DFT results

When the reaction O-H* + CoCp(CO)2 → O-Co(CO)2* + CpH (first ligand exchange) on OH-terminated α-cristobalite SiO₂(101), 4.9 single SiOH/nm² (1.63 nm² surface cell) is calculated with r²SCAN+rVV10, the R(H-C) in the transition-state geometry, new bond is 1.19 Å, the R(Co-O) in the transition-state geometry, new bond is 2.96 Å, the TS bond length of the O–H bond that is cleaved is 1.96 Å, the length of the shortest of 5 scissile Co–C bonds in the TS geometry is 2.06 Å, the length of the longest of 5 scissile Co–C bonds in the TS geometry is 2.11 Å and the lower bound on the imaginary frequency of the transition state is 80 cm^-1.